PBEsol at r²SCAN's lattice predicts that the Vac_N-B_Al associate in 2H-AlN (charge state +2, Cs symmetry) has a mean distance from B to 3 N neighbours (for the defect's B) of 1.526 Å.